At the DFT-LDA level, SiGe (Cm, no. 8) (remark: doubtful: it includes the strain energy of another functional's geometry) shows a formation energy of 0.02 eV/atom.
At the GGA-PBEsol level, B$_{8}$P$_{6}$SbAs (Amm2, no. 38) (remark: doubtful: it relaxed to a cell whose proportions differ from the given one's by over 8%) shows a formation energy of -0.24 eV/atom.
According to DFT-LDA, Sn$_{4}$Si$_{9}$C (Cm, no. 8) (remark: doubtful: it includes the strain energy of another functional's geometry) has a formation energy of 0.24 eV/atom.
At the SevenNet-0 (machine-learned potential) level, Pd$_{8}$VTi$_{2}$ (C2/m, no. 12) (remark: doubtful: it relaxed to a cell whose proportions differ from the given one's by over 8%) shows a formation energy of -0.51 eV/atom.
According to GGA-PBEsol, Cr$_{21}$V$_{2}$Nb (C2/m, no. 12) has a formation energy of 0.00 eV/atom.
At the HSE level, Sn$_{2}$Rh$_{3}$CoSc$_{2}$ (Fmmm, no. 69) shows a formation energy of -0.80 eV/atom.
At the GGA-PBEsol level, CuAu$_{4}$ (I4/m, no. 87) shows a formation energy of -0.01 eV/atom.
According to GGA-PBEsol, Mg5Rh6Te (Cmmm) has a formation energy of -0.50 eV/atom.